Crystal & Space group & Method & Volume [Å^3/atom] \\
\hline
C$_{12}$H$_5$N$_{18}$ & P-1 & r2SCAN+rVV10 & 9.3 \\